amorphous InGaZnO4 of low density (4.75 g/cm³), O atom (neighbours In at 2.14 Å (which has 5 O), Zn at 2.16 Å (4 O), In at 2.23 Å (5 O), In at 2.28 Å (5 O); 2.33 Å from the defect) at interstitial H (charge 0; as H on metal; nearest metals Zn at 1.7 Å, In at 2.6 Å, In at 2.8 Å, In at 3.0 Å and Ga at 3.2 Å)
functional: LAK on r²SCAN geometries
remark: a learned potential made the glass; the structure isn't a minimum in HSE06; this form is never the stable one in HSE06
oxygen-17 isotropic hyperfine coupling (HFC): -33.1 MHz
¹⁷O hyperfine tensor eigenvalue closest to zero: -18.6 MHz
oxygen-17 principal hyperfine parameter A of intermediate magnitude: -18.9 MHz
¹⁷O hyperfine principal value (largest in magnitude): -61.9 MHz